PBE0-D3(BJ) predicts that the gas-phase reaction NiCl2(NH3) → NiCl2 + NH3 (remark: this method missed its lab check) has a bond dissociation enthalpy at 298 K of 117.9 kJ/mol and a reaction entropy at 298 K and 1 bar of 120 J/(mol K). r2SCAN + Boltzmann transport with a constant mean free path gives antiperovskite Y<sub>3</sub>SnC (r2SCAN structure) (remark: not checked against measurements) an orbital magnetoresistance with the field perpendicular to the current (three-axis average, field × mean free path = 100 T nm) of 0.50 %, an orbital magnetoresistance with the field perpendicular to the current (three-axis average, field × mean free path = 1000 T nm) of 14 %, an orbital magnetoresistance with field parallel to current (average of three axes, B times mean free path = 100 T nm) of 0.091 % and an orbital magnetoresistance with field parallel to current (average of three axes, B times mean free path = 1000 T nm) of 1.9 %. r2SCAN on HSE06 geometries gives a vacancy of C next to a vacancy of C in C (Fd-3m) (charge 0, spin 1, about C2 symmetry, nucleus: C with 4 C at 1.54 to 1.57 Å, 3.86 Å from the atom with the most spin, mean of 2 alike) (remark: the ground state is unsure; may be spin-contaminated; in a test radical the isotropic part was over 25% off the all-electron value) an A<sub>iso</sub>(¹³C) of 13.4 MHz and a ¹³C anisotropic hyperfine parameter b (A∥ = a + 2b) of 1.93 MHz. PBEsol on rescaled r2SCAN geometries predicts that a free-standing [110] NW (diameter 0.47 nm) of Al<sub>3</sub>Sc (Pm-3m) (6 atoms per repeat, as Al4Sc2) has a N(E<sub>F</sub>) of 0.852 states/(eV atom). rev-vdW-DF2 on r2SCAN+rVV10 geometries predicts that lone tantalum adatom on suspended monolayer 1H-WSe<sub>2</sub> with one oxygen dopant replacing an Se atom of the upper face (remark: the same calculation in r2SCAN+rVV10 missed its lab check; a lower state that displaces an atom of the sheet isn't counted) has a binding energy at the most stable site, relative to the free atom (positive = bound) of 3.93 eV and an energy relative to an adatom on the pristine sheet at its deepest site of -2.10 eV. harmonic transition-state theory on rev-vdW-DF2 gives CH<sub>3</sub>NC* + O* → CH<sub>2</sub>NC* + OH* on Ru(0001) (remark: this method missed its lab check on barriers) a log10(k<sub>f</sub>/s⁻¹) at 200 °C, per site at unit coverages of -0.5, a log10(k<sub>f</sub>/s⁻¹) at 300 °C, per site at unit coverages of 1.7, a log10(k<sub>f</sub>/s⁻¹) at 400 °C, per site at unit coverages of 3.3 and a log10 k<sub>b</sub> (s⁻¹ per site, unit coverages) at 300 °C of 7.8. transition-state theory with Eckart tunneling on PW6B95-D3(BJ)//ωB97X-D3(BJ) predicts that the gas-phase reaction TiCl4 + Si(CH3)(OSiH3)3 → Ti(CH3)Cl3 + SiCl(OSiH3)3 (second reactant: a molecular model of a methyl; surface modeled: a low-k organosilicate) (remark: not checked against measurements; another of the model's groups binds in the highest saddle, which may lie too low) has a log₁₀ of the rate coefficient in cm³ molecule⁻¹ s⁻¹ at 100 °C in the high-pressure limit of -37.7, a log₁₀ of the rate coefficient in cm³ molecule⁻¹ s⁻¹ at 200 °C in the high-pressure limit of -33.3, a log₁₀ of the rate coefficient in cm³ molecule⁻¹ s⁻¹ at 300 °C in the high-pressure limit of -30.3 and a log₁₀ of the rate coefficient in cm³ molecule⁻¹ s⁻¹ at 400 °C in the high-pressure limit of -28.2. ωB97M-V//r2SCAN+rVV10 predicts that the reaction Al* + 3 F* + NH3(g) → AlF3(NH3)(g) at the added Al atom (originally bonded to 5 F) on α-AlF3(01-12) with one added AlF3 unit (1.92 nm² cell) (remark: not checked against measurements) has an overall reaction energy per removed atom of 1.52 eV. optB88-vdW//rev-vdW-DF2 predicts that SiBr adsorbate on the silicon-terminated (112) face of tetragonal-phase WSi<sub>2</sub> (remark: the same calculation in rev-vdW-DF2 missed its lab check) has an energy of formation from SiH<sub>4</sub>(g), HBr(g) and H<sub>2</sub>(g) of -1.15 eV. scalar-relativistic PBE0 gives a single gas-phase pair of neutral He and Ni atoms (lowest electronic state found, relative to the separate atoms) (remark: not checked against measurements) an E<sub>int</sub> at R = 1.2 Å of 2.646 eV, an E<sub>int</sub> at R = 1.3 Å of 1.667 eV, an E<sub>int</sub> at R = 1.4 Å of 1.116 eV, an E<sub>int</sub> at R = 1.5 Å of 0.809 eV, an E<sub>int</sub> at R = 1.6 Å of 0.615 eV and an E<sub>int</sub> at R = 1.8 Å of 0.365 eV. harmonic transition-state theory on RPBE//rev-vdW-DF2 gives TiHN* → TiH* + N* on TiN(100) (N/Ti-terminated) (remark: the saddle has no imaginary mode on a rigid slab) a log10 of the forward rate constant in s⁻¹ at 200 °C of -22.8, a log10 of the forward rate constant in s⁻¹ at 300 °C of -16.7, a log10 of the forward rate constant in s⁻¹ at 400 °C of -12.3 and a log10 k<sub>b</sub> (s⁻¹ per site, unit coverages) at 300 °C of 10.9. r2SCAN with semicore states gives a Zn atom (bonded to 5 O at 1.94 to 2.48 Å) in amorphous indium gallium zinc oxide with an atomic ratio of In:Ga:Zn = 3:1:2 (defect-free, quenched sample 4) (remark: such values missed their lab check; a learned potential made the glass) a ⁶⁷Zn quadrupole coupling constant (C_Q) of -24.9 MHz. ωB97M-V//r2SCAN+rVV10 predicts that ClF<sub>3</sub> adsorbate on hydroxylated hexagonal wurtzite ZnO(10-10) with surface densities of 3.0 nm⁻² terminal OH, 3.0 nm⁻² bridging OH and 3.0 nm⁻² H<sub>2</sub>O (coverage 0.75 per nm², reacted: split into OFCl (with O from the surface, unbound) and 2 × F (on Zn), 2 Cl-F bonds opened) (remark: not checked against measurements; other products may be lower) has an energy of reactive adsorption from the gas phase, negative for exothermic adsorption of -2.68 eV. PBE0-D3(BJ) gives the gas-phase reaction SiMeCl3 + NH3 → SiMeCl2(NH2) + HCl a reaction enthalpy change, ΔH<sub>rxn</sub> (298 K) of 28.7 kJ/mol and a reaction entropy at 298 K and 1 bar of 13 J/(mol K). transition-state theory on r2SCAN+rVV10 gives the reaction C-H* + RuO4 → C-(RuO4·H)* at a full inhibitor layer of (dimethylamino)trimethylsilane (bound by SiMe3(NMe2) + H* → SiC3H9* + C2H7N; 0.7 per nm²) on SiOCH model surface of methylated a-SiO<sub>2</sub> (2.8 Si-CH<sub>3</sub>/nm², 1.4 OH/nm²) (1.45 nm² cell, gas at 10 Pa) (remark: not checked against measurements; one patch of a glass that a learned potential made; the product can fall back, so it assumes a further step that takes 1 s; the slab may have a lower form; with estimated vibrations) a log10(r<sub>net</sub> / s⁻¹) per site at 150 °C, competing reactions neglected of -8.5, a log10(r<sub>net</sub> / s⁻¹) per site at 250 °C, competing reactions neglected of -6.8 and a log10(r<sub>net</sub> / s⁻¹) per site at 350 °C, competing reactions neglected of -6.5. r2SCAN meta-GGA gives an O atom (bonded to 3 In and 1 Zn at 1.98 to 2.27 Å) in amorphous indium gallium zinc oxide with an atomic ratio of In:Ga:Zn = 1:2:1 (defect-free, quenched sample 1) (remark: such values missed their lab check; a learned potential made the glass) a ¹⁷O quadrupolar coupling constant C_Q of -1.48 MHz and a η (EFG) of 0.74.